{"formula": "Ba2CuTeO6", "sg": "P-1", "case": "(010) surface, ending in Ba over O, from the bulk band edges", "xc": "r2SCAN", "E_vac − E_CBM [eV]": 2.9}
{"formula": "Ga₄SnSb₂Se", "sg": "I4̄2m, tetragonal", "case": "N_{Se}", "xc": "HSE06", "transition level ε(0/-) measured from the VBM [eV]": 0.02, "transition level ε(0/-) measured down from the CBM [eV]": 0.65}
{"formula": "C₁₃H₁₂Cl₂N₄OPb", "sg": "P1̄, triclinic", "xc": "r²SCAN+rVV10", "E_exf per unit area [meV Å⁻²]": 21.0, "exfoliation energy E_exf [meV/atom]": 29, "interlayer binding energy without relaxation of the isolated layer [meV Å⁻²]": 27.4}
{"formula": "Ba4Nb1.75Ta0.25O9", "sg": "P63/m", "case": "random alloy", "xc": "r2SCAN", "average Nb–O nearest-neighbor distance [angstrom]": 2.03, "average Ta–O nearest-neighbor distance [angstrom]": 2.02}
{"formula": "NaLuS₂(101̄1) surface", "sg": "R3̄m, rhombohedral", "case": "terminated by a half-occupied layer of Na, with S beneath", "xc": "r2SCAN", "azimuthally averaged tensile surface stress [N/m]": 0.2}
{"formula": "GeSiS₄(101) surface", "sg": "I4̄, tetragonal", "case": "terminated by a half-occupied layer of S, with S and Si beneath, from the bulk band edges", "xc": "HSE06", "ionization potential (IP) [eV]": 8.4}
{"formula": "geikielite (MgTiO₃)", "case": "Cl_{O}", "xc": "r²SCAN with HSE06 band edges", "remark": "further charges may be stable", "ZPL (h⁺ capture at q = 0) [eV]": 4.05, "lattice relaxation energy for hole capture by the 0 charge state [eV]": 1.00, "mean phonon energy E_ph for capture of a hole by the 0 charge state [meV]": 70, "Huang–Rhys factor S (lower bound, hole capture, q = 0)": 14.2, "classical barrier for nonradiative hole capture in charge state 0 [eV]": 2.33, "luminescence peak if a centre of charge 0 captures a hole radiatively [eV]": 3.05}
{"formula": "Zn₂GaPN₄", "sg": "I4̄, tetragonal", "case": "V_{N}", "xc": "r²SCAN with HSE06 band edges", "remark": "further charges may be stable", "transition level ε(3+/+) measured from the VBM [eV]": 0.55, "transition level ε(3+/+) measured down from the CBM [eV]": 3.33, "transition level ε(+/0) measured from the VBM [eV]": 2.46, "transition level ε(+/0) measured down from the CBM [eV]": 1.42, "transition level ε(0/-) measured from the VBM [eV]": 3.09, "transition level ε(0/-) measured down from the CBM [eV]": 0.79}